## diamond cubic Si (Fd-3m), Ga on Si's site next to interstitial H, charge 0, Cs symmetry
r²SCAN results
bond length H-Si (at the defect, 64-site cell, one k-point): 1.508 Å
net spin moment: 0 μB

## β-Si3N4, vacancy-H pair (V_N–H_i), Cs geometry, charge q = -2
HSE06 at r2SCAN's lattice results
bond length H-Si (at the defect): 1.538 Å

## alpha-Al2O3, Si-H pair (Si_Al–H_i), q = -1, point group C3
HSE06 at r2SCAN's lattice results
bond length H-Si (at the defect): 1.403 Å

## sinoite (Si2N2O), interstitial H, q = -1, point group C1
PBEsol at r2SCAN's lattice results
bond length H-Si (at the defect): 1.542 Å

## 4H-SiC (#186), vacancy-H pair (V_C–H_i), 4H polytype, charge state +1, point group Cs
r²SCAN results
remark: may depend on the cell's size and k-points
bond length H-Si (the shortest at the defect): 1.569 Å
net spin moment: 0 μB